the gas-phase reaction Mo(acac)3 → Mo(CH3C(O)CHC(CH2)O)(acac)2 + H (acac: acetylacetonate) was studied in a collision-limit estimate on r²SCAN-D4//PBE0-D3(BJ) with Lindemann falloff (remark: not checked against measurements), where its log10 of an upper bound on the rate constant in s⁻¹ (300 °C, in 100 Pa of N2) equals -13.2.
Within a collision-limit estimate on PBE0-D3(BJ) with Lindemann falloff, the gas-phase reaction Ir(EtCp)(cod) → Ir(EtCp) + cod (cod: 1,5-cyclooctadiene) (remark: not checked against measurements; the products need a change of spin) is found to have a log10 of an upper bound on the rate constant in s⁻¹ (300 °C, in 100 Pa of N2) of -23.3.
Within a collision-limit estimate on r²SCAN-D4//PBE0-D3(BJ) with Lindemann falloff, the gas-phase reaction WO2 → WO + O (remark: not checked against measurements; spin-orbit coupling is treated only roughly; a ground state's spin is unsure) is found to have a log10 of an upper bound on the rate constant in s⁻¹ (300 °C, in 100 Pa of N2) of -54.2.
Within a collision-limit estimate on ωB97M(2)//PBE0-D3(BJ) with Lindemann falloff, the gas-phase reaction AlF2I → AlF2 + I (remark: not checked against measurements) is found to have a log10 of an upper bound on the rate constant in s⁻¹ (300 °C, in 100 Pa of N2) of -17.2.
Within a collision-limit estimate on PBE0-D3(BJ) with Lindemann falloff, the gas-phase reaction BHI2 → BI2 + H (remark: not checked against measurements) is found to have a log10 of an upper bound on the rate constant in s⁻¹ (300 °C, in 100 Pa of N2) of -24.1.
Within a collision-limit estimate on PBE0-D3(BJ) with Lindemann falloff, the gas-phase reaction Zn(iPr-amd)(C2H5) → Zn(iPr-amd) + C2H5 (iPr-amd: N,N'-diisopropylacetamidinate) (remark: not checked against measurements) is found to have a log10 of an upper bound on the rate constant in s⁻¹ (300 °C, in 100 Pa of N2) of -5.0.
the gas-phase reaction Mo(PhMe)2 → Mo(PhMe) + PhMe was studied in a collision-limit estimate on ωB97M-V//PBE0-D3(BJ) with Lindemann falloff (remark: not checked against measurements; unsure, as CCSD(T) disagrees), where its log10 of an upper bound on the rate constant in s⁻¹ (300 °C, in 100 Pa of N2) equals -10.2.
Within a collision-limit estimate on ωB97M(2)//PBE0-D3(BJ) with Lindemann falloff, the gas-phase reaction Rh(CH2CHCH2)(CO)2 → Rh(CO)2 + CH2CHCH2 (remark: not checked against measurements) is found to have a log10 of an upper bound on the rate constant in s⁻¹ (300 °C, in 100 Pa of N2) of -12.1.
the gas-phase reaction Al(hfac)I2 → AlI2 + hfac (hfac: hexafluoroacetylacetonate) was studied in a collision-limit estimate on ωB97M(2)//PBE0-D3(BJ) with Lindemann falloff (remark: not checked against measurements), where its log10 of an upper bound on the rate constant in s⁻¹ (300 °C, in 100 Pa of N2) equals -28.7.
Within a collision-limit estimate on r²SCAN-D4//PBE0-D3(BJ) with Lindemann falloff, the gas-phase reaction Al(Me-amd)I2 → Al(Me-amd)I + I (Me-amd: N,N'-dimethylacetamidinate) (remark: not checked against measurements) is found to have a log10 of an upper bound on the rate constant in s⁻¹ (300 °C, in 100 Pa of N2) of -14.5.
the gas-phase reaction CH3C(CH3)NC(CH3)O → CH3C(CH3)N + CH3CO was studied in a collision-limit estimate on CCSD(T)//PBE0-D3(BJ) with Lindemann falloff (remark: not checked against measurements), where its log10 of an upper bound on the rate constant in s⁻¹ (300 °C, in 100 Pa of N2) equals -9.4.
Within a collision-limit estimate on PBE0-D3(BJ) with Lindemann falloff, the gas-phase reaction Al(dmap)I2 → AlI2 + dmap (dmap: 1-dimethylamino-2-propoxide) (remark: not checked against measurements) is found to have a log10 of an upper bound on the rate constant in s⁻¹ (300 °C, in 100 Pa of N2) of -28.4.